Simulation summary

## TaVNb2N4 (Pmm2, #25), 2/2 superlattice
DFT (LDA) results
mean distance from V to its 6 nearest neighbours: 2.112 Å